First-principles data

Task: estimate the SevenNet-0 (machine-learned potential) result for ordered Hf₀.₅Zr₀.₅O₂ [Cmmm].
Answer: energy relative to the Pc phase 10.38 meV per atom